{"formula": "amorphous HfO2 surface bearing 6.7 OH groups per nm²", "case": "reaction O-H* + GaMe3 → O-GaMe2* + CH4 (GaMe3 = trimethylgallium) at a full inhibitor layer of butanethiol (bound by BuSH + OH* → C4H9S* + H2O; 3.3 per nm²), less one molecule per cell,, supercell area of 1.19 nm²", "xc": "r2SCAN+rVV10", "remark": "one patch of a glass that a learned potential made", "Bader partial charge on the reacting H atom in the transition-state structure [e]": 0.44, "Bader partial charge on the reacting Ga atom in the transition-state structure [e]": 1.47, "Bader partial charge on the reacting C atom in the transition-state structure [e]": -0.49}